According to CCSD(T)//ωB97X-D3(BJ), the gas-phase reaction HfI4 + SiF(OSiH3)3 → HfFI3 + SiI(OSiH3)3 (second reactant: a molecular model of a fluoride; surface modeled: silica) (remark: not checked against measurements) has a molar reaction enthalpy Δ_rH at T = 298 K of 46.4 kJ mol⁻¹.

According to PBE0-D3(BJ), the gas-phase reaction BiCl3 + H2O → BiCl2(OH) + HCl has an imaginary frequency of the transition state (absolute value) of 300 cm^-1, a transition-state O-H bond length (bond being broken) of 1.367 Å, a transition-state Bi-Cl bond length (bond being broken) of 3.118 Å, a Cl-H distance of the forming bond at the TS of 1.431 Å and a Bi-O distance of the forming bond at the TS of 2.125 Å.

According to r²SCAN+rVV10, a shorted PbZr₀.₅Ti₀.₅O₃ FeCAP (P4mm phase, (001) orientation) with IrO₂-terminated SrIrO₃(001) on both sides (17 cation planes thick, ending in PbO, ordered alloy, cubic perovskite SrIrO3 strained to fit the film, abrupt single-domain model, planes counted from the interface that the polarization points away from) (remark: not checked against measurements) has a DOS(E_F) of cation plane 7 of 6.5e-07 per eV per cation, a DOS(E_F) of cation plane 8 of 2.9e-07 per eV per cation, a DOS(E_F) of cation plane 9 of 8.9e-08 per eV per cation, a DOS(E_F) of cation plane 10 of 4.2e-07 per eV per cation, a DOS(E_F) of cation plane 11 of 2.2e-06 per eV per cation and a DOS(E_F) of cation plane 12 of 1.4e-05 per eV per cation.

At the RPBE ΔSCF on r²SCAN+rVV10 geometries level, an F atom (bonded to Ti, and to Rh of the surface; one of 3 alike) of intact adsorbed TiF4 on clean Rh(111) surface (coverage 1.01 per nm²) (remark: not checked against measurements) shows a F 1s binding energy plus the adsorbate-free surface's work function minus the 1s binding energy of F bonded to Ti in gaseous TiF₄ of -4.24 eV.

At the HSE06 level, the O-site N dopant in a-InGaZnO₄ (270 K/ps quench) (at an O site originally bonded to Ga at 1.84 Å, Zn at 1.98 Å, Zn at 2.15 Å, In at 2.20 Å) (remark: a learned potential made the glass; not checked against measurements, and a related check on crystals missed; one site in one model) shows a reaction energy ΔE for V_O (charge 0) + ½N₂ → filled site (charge -1) with E_F at the conduction band minimum (negative if favourable) of -0.15 eV and a reaction energy ΔE for V_O (charge +2) + ½N₂ → filled site (charge -1) with E_F at the conduction band minimum (negative if favourable) of -0.95 eV.

At the r²SCAN+rVV10//rev-vdW-DF2 level, the dissociation of Ir(acac)2* into Ir(acac)* and acac* on the Ir(211) surface (acac: acetylacetonate) (remark: the same calculation in rev-vdW-DF2 missed its lab check; the saddle is mainly another motion than the bond's breaking) shows an activation barrier relative to the adsorbed reactant of 0.60 eV.

According to RPBE//r²SCAN+rVV10, the reaction GeH2(g) → GeH2* (addition to dangling bonds; the Ge atom bridges the two sites) at the two atoms of the upper terrace's last dimer (bare Si and bare Si) on 2×1-reconstructed Si(001) with rebonded SB steps, otherwise H-terminated (4.73 nm² cell) (remark: not checked against measurements) has an energy of reaction, from isolated reactants to product of -2.51 eV.

According to r²SCAN+rVV10//rev-vdW-DF2, HN(CH₃)₂* on Mo(321) (remark: the same calculation in rev-vdW-DF2 missed its lab check on binding energies) has a harmonic Gibbs free energy of adsorption at 10 Pa and 200 °C of -0.32 eV, a harmonic Gibbs free energy of adsorption at 10 Pa and 300 °C of -0.08 eV and a harmonic Gibbs free energy of adsorption at 10 Pa and 400 °C of 0.16 eV.

At the r²SCAN with HSE06 band edges level, an Al interstitial in rutile SnO₂ (in the growth that favours it most, with chemical potentials relative to the elements of -4.06 eV for Al) (remark: a lower state may be missing; an unsure finite-size correction; not checked against measurements) shows an E_f(q = +3, E_F = E_VBM) of -5.36 eV and an energy of defect formation with the Fermi level at the gap centre of -1.08 eV.

According to HSE06 ΔSCF on r²SCAN+rVV10 geometries, a surface Si atom (bonded to 3 O, and to O of the adsorbate; 1.3 Å below the adsorbate-free surface's top heavy atom) beside reacted MoOCl4 (inserted into a surface Si-O bond) on dried non-crystalline SiO₂ with strained, surface-exposed Si and free OH at an areal density of 1.4 nm⁻² (coverage 0.69 per nm²) (remark: its lab check passed, but had no case like this; one small patch, and a learned potential made the glass; the surface is metastable, as it has a lower form; other products may be lower) has a Si 2p3/2 core-level binding energy (CLBE, from the surface's pre-adsorption vacuum level, aligned to one measured peak) of 109.17 eV and a Si 2p3/2 chemical shift referenced to the substrate's own Si 2p3/2 line of 0.32 eV.

According to ωB97M-V//ωB97X-D3(BJ), the gas-phase dissociation RhCp(PF3)⁻ → RhCp⁻ + PF3 (remark: not checked against measurements) has a dissociation energy at 0 K of 3.00 eV.

At the GGA-PBEsol level, a C-on-Ga substitution in GaP (charge -1, C relaxed off the site) (remark: from a small supercell, whose images affect the defect strongly) shows an on-site force constant of C along the softest direction of 3.3 eV/Å², a middle eigenvalue of the on-site force-constant matrix of C of 21.8 eV/Å² and a largest eigenvalue of the on-site force-constant matrix of C of 21.8 eV/Å².